Calculated properties

crystal	symmetry	case	theory	result
CaLaPdCu	F-43m, no. 216	-	HSE12s	DOS near EF (about ±0.4 eV) 0.543 states/eV per atom
CaAu6Si2	P4/mmm	neutral Si vacancy, 36-atom cell, from the pure elements	PBEsol	E_form 1.46 eV
δ-Ni2Al3	-	-	PET-OMat-S (machine-learned potential)	atomic volume 13.8 A^3/atom
MgScRhZn	F-43m, no. 216	(110) face, 4.5 Å film	HSE06	WF 3.28 eV
Ir2BiAsS2	P21	-	PET-OMAD-S (machine-learned potential)	formation energy per atom -0.42 eV atom⁻¹
PdCu2	I4/mmm, no. 139	V_Cu⁰ defect, 27-atom cell	r2SCAN	average outward displacement of the defect's nearest neighbors -0.033 angstrom; maximum change in position of a host atom 0.197 angstrom
NaO2Cl	C2/c	(100) surface, 5.8 Å film	HSE06	electron affinity χ 1.30 eV
Mn2ZnO6	P-31m, no. 162	(11-20) face, 9.6 Å film	PBEsol+DMFT	maximum long-time d-shell magnetic moment in the paramagnetic phase 2.768 μB; maximum equal-time d-shell moment 3.018 μB
ordered TiIn0.5Ga0.5	P4/mmm, no. 123	V_In⁰ defect, 32-atom cell, from the pure elements	r2SCAN+D3(BJ)-ATM	E_form 2.30 eV
ordered In0.5Ga0.5As	R-3m, no. 166	(11-20) face, 5.8 Å film	PBEsol	surface energy σ 0.64 J m⁻²
ScGe	I41/amd	(001) surface, 10.0 Å film	r2SCAN+SOC	WF 2.84 eV
MnFe4Ni5	P4/m, no. 83	(101) face, 8.9 Å film	PBEsol	DOS near EF (about ±0.2 eV) 0.917 states/eV per atom; near-EF spin polarization -36.54 %; largest atomic spin magnetic moment 3.076 μB